DFT-HSE06 gives Mg on Ga's site in wurtzite GaN [P63mc] (charge 0, spin 1/2, about C1 symmetry, nucleus: Ga with 4 N at 1.91 to 1.96 Å, 1.91 Å from the atom with the most spin, mean of 2 alike, the higher in isotropic coupling's size of 2 such) (remark: may not be the lowest state of this charge; the cell is far too small for this state; the isotropic part lacks core polarization) an isotropic ⁶⁹Ga hyperfine coupling a of -36.6 MHz and an axial ⁶⁹Ga hyperfine coupling b (A∥ = a + 2b) of 1.40 MHz.